Calculated properties

Within GGA-PBEsol, a (110) slab of YPbPS (P4/mmm, No. 123) (11.5 Å thin film) (remark: doubtful) is found to have an electronic DOS in a window of about ±0.2 eV centered on the Fermi energy of 0.097 states/eV per atom.